First-principles data

PET-OMAD-S (machine-learned potential) run on WIr [P4/mmm] finished: Voigt–Reuss–Hill shear modulus = 181.4 GPa, polycrystalline Young's modulus (Hill) = 460.7 GPa, second-order elastic constant C11 = 653.2 GPa, second-order elastic constant C12 = 116.2 GPa, second-order elastic constant C13 = 222.8 GPa, second-order elastic constant C33 = 575.8 GPa
PET-OMat-S (machine-learned potential) run on ZnCd5STe5 [No. 156] finished: Voigt–Reuss–Hill shear modulus = 14.23 GPa, polycrystalline Young's modulus (Hill) = 37.86 GPa, second-order elastic constant C11 = 56.24 GPa, second-order elastic constant C12 = 29.58 GPa, second-order elastic constant C13 = 23.71 GPa, second-order elastic constant C33 = 67.87 GPa
PET-MAD-S 1.6 (machine-learned potential) run on HgCs2F5 [No. 123] finished: Voigt–Reuss–Hill shear modulus = 9.29 GPa, polycrystalline Young's modulus (Hill) = 24.22 GPa, second-order elastic constant C11 = 32.79 GPa, second-order elastic constant C12 = 6.77 GPa, second-order elastic constant C13 = 14.20 GPa, second-order elastic constant C33 = 60.30 GPa
PET-OMAD-S (machine-learned potential) run on W2NbC2N [No. 38] finished: Voigt–Reuss–Hill shear modulus = 227.1 GPa, polycrystalline Young's modulus (Hill) = 558.5 GPa, Poisson's ratio (Hill) = 0.230, vL (polycrystal) = 7.004 km/s, transverse acoustic velocity vT in polycrystalline form = 4.149 km/s, Debye temperature derived from elastic moduli = 625.6 K
EAM (force field) run on AuNiPd4 [No. 123] finished: Voigt–Reuss–Hill shear modulus = 43.18 GPa, polycrystalline Young's modulus (Hill) = 119.7 GPa, second-order elastic constant C11 = 244.7 GPa, second-order elastic constant C12 = 122.3 GPa, second-order elastic constant C13 = 159.6 GPa, second-order elastic constant C33 = 197.7 GPa
SevenNet-0 (machine-learned potential) run on Hf2CO [No. 129] finished: Voigt–Reuss–Hill shear modulus = 94.63 GPa, polycrystalline Young's modulus (Hill) = 245.3 GPa, second-order elastic constant C11 = 338.6 GPa, second-order elastic constant C12 = 174.3 GPa, second-order elastic constant C13 = 121.2 GPa, second-order elastic constant C33 = 306.5 GPa
SevenNet-0 (machine-learned potential) run on Sn3Zn2Ba [No. 191] finished: Voigt–Reuss–Hill shear modulus = 7.92 GPa, polycrystalline Young's modulus (Hill) = 22.27 GPa, second-order elastic constant C11 = 51.97 GPa, second-order elastic constant C12 = 35.88 GPa, second-order elastic constant C13 = 28.97 GPa, second-order elastic constant C33 = 63.12 GPa
MACE-MPA-0 (machine-learned potential) run on In6P3SbAs2 [No. 8] finished: Voigt–Reuss–Hill shear modulus = 22.91 GPa, polycrystalline Young's modulus (Hill) = 60.40 GPa, Poisson's ratio (Hill) = 0.318, empirical Vickers hardness estimate = 3.459 GPa, vL (polycrystal) = 4.136 km/s, transverse acoustic velocity vT in polycrystalline form = 2.135 km/s
SevenNet-0 (machine-learned potential) run on Rh2W [No. 63] finished: Voigt–Reuss–Hill shear modulus = 57.49 GPa, polycrystalline Young's modulus (Hill) = 161.9 GPa, Poisson's ratio (Hill) = 0.408, vL (polycrystal) = 5.006 km/s, transverse acoustic velocity vT in polycrystalline form = 1.973 km/s, Debye temperature derived from elastic moduli = 272.4 K
PET-OMAD-S (machine-learned potential) run on TaHfB4 [No. 191] finished: Voigt–Reuss–Hill shear modulus = 197.8 GPa, polycrystalline Young's modulus (Hill) = 467.4 GPa, second-order elastic constant C11 = 535.8 GPa, second-order elastic constant C12 = 74.45 GPa, second-order elastic constant C13 = 162.7 GPa, second-order elastic constant C33 = 345.9 GPa
MACE-MPA-0 (machine-learned potential) run on TiVN [P4/nmm] finished: Voigt–Reuss–Hill shear modulus = 118.8 GPa, polycrystalline Young's modulus (Hill) = 300.4 GPa, second-order elastic constant C11 = 374.4 GPa, second-order elastic constant C12 = 126.8 GPa, second-order elastic constant C13 = 124.1 GPa, second-order elastic constant C33 = 415.1 GPa
PET-OMAD-S (machine-learned potential) run on Ca2NF [R-3m] finished: Voigt–Reuss–Hill shear modulus = 51.81 GPa, polycrystalline Young's modulus (Hill) = 123.5 GPa, second-order elastic constant C11 = 156.3 GPa, second-order elastic constant C12 = 33.45 GPa, second-order elastic constant C13 = 24.97 GPa, second-order elastic constant C33 = 126.8 GPa
MACE-MPA-0 (machine-learned potential) run on Ba3SrHf2Se8 [C2] finished: Voigt–Reuss–Hill shear modulus = 10.38 GPa, polycrystalline Young's modulus (Hill) = 27.50 GPa, max. Γ phonon freq. (computed cell) = 253.1 cm^-1, Poisson's ratio (Hill) = 0.325, vL (polycrystal) = 2.787 km/s, transverse acoustic velocity vT in polycrystalline form = 1.419 km/s
PET-OMat-S (machine-learned potential) run on In2AuPd [No. 123] finished: Voigt–Reuss–Hill shear modulus = 9.38 GPa, polycrystalline Young's modulus (Hill) = 27.23 GPa, second-order elastic constant C11 = 112.8 GPa, second-order elastic constant C12 = 83.81 GPa, second-order elastic constant C13 = 87.96 GPa, second-order elastic constant C33 = 110.2 GPa
MACE-MPA-0 (machine-learned potential) run on Cu2MgSiSeTe3 [No. 8] finished: Voigt–Reuss–Hill shear modulus = 18.37 GPa, polycrystalline Young's modulus (Hill) = 48.90 GPa, Poisson's ratio (Hill) = 0.331, vL (polycrystal) = 3.841 km/s, transverse acoustic velocity vT in polycrystalline form = 1.931 km/s, Debye temperature derived from elastic moduli = 214.9 K
PET-OMat-S (machine-learned potential) run on InAl2P2Sb [Cm] finished: Voigt–Reuss–Hill shear modulus = 31.12 GPa, polycrystalline Young's modulus (Hill) = 79.26 GPa, max. Γ phonon freq. (computed cell) = 400.3 cm^-1, Poisson's ratio (Hill) = 0.273, empirical Vickers hardness estimate = 4.700 GPa, vL (polycrystal) = 5.099 km/s